Computed values

According to GFN1-xTB (tight binding), ZrTi6N7 (space group R-3m) has a V/N of 9.2 Å³/atom.